FeB-type TiSi in Pnma, (100) surface, 9.8 Å film; DFT (PBE); work function: 2.99 eV
Sc3InGaN5 in Cm; PET-OMAD-S (machine-learned potential); bulk modulus: 197 GPa
lithium beryllium arsenide (LiBeAs) in P4/nmm, (1 0 0) slab, 9.4-Å-thick slab; DFT-LDA (remark: doubtful: it includes the strain energy of another functional's geometry); surface energy: 0.77 J/m²
zinc-blende InSb in F-43m; PBE+D4 (remark: doubtful); highest zone-centre vibration of the computed cell: 170.0 cm⁻¹
YInTeSe in R3m; DFT (PBEsol); volume: 29.6 Å³ per atom
CoNiAl₂ intermetallic in Pmc2₁, (0 1 0) slab, 14.8-Å-thick slab; DFT (PBEsol); work function: 4.31 eV
platinum palladium silicide (PtPd₅Si₃) in Amm2, V_Pd[0] (site 1 of 3), 36-atom supercell; rev-vdW-DF2; density of states within about 0.4 eV of the Fermi level: 0.231 states/eV per atom
Ni3Fe in I4/mmm; DFT (PBE); lattice constant a: 3.540 Å; lattice constant c: 7.083 Å; density: 8.678 g/cm³; mean distance to the nearest neighbour: 2.503 Å; shortest distance between two atoms: 2.503 Å